We ran DFT-HSE06 on BaHfSe3 in P6_3/mmc, hexagonal and found that its calculated least direct gap is 0.19 eV, its calculated band gap with spin-orbit coupling is 0.19 eV and its calculated least direct gap with spin-orbit coupling is 0.19 eV.
We ran DFT-HSE06 on BCu2GaS4 in I-4, tetragonal and found that its calculated least direct gap is 3.08 eV and its calculated band gap with spin-orbit coupling is 3.07 eV.
When Ag2Ga5Zn4 in C2/m, monoclinic is calculated with DFT-r2SCAN, the field gradient Vzz (Ag) is -3.73 ×10²¹ V/m² and the field gradient's asymmetry (Ag) is 0.12.
When Al4CuY2Zn3 in P-4m2, tetragonal is calculated with DFT-r2SCAN, the electrons per atom (filled shells, Al 3p) is 2.8 and the band centre from the Fermi level (filled shells, Al 3p) is -3.02 eV.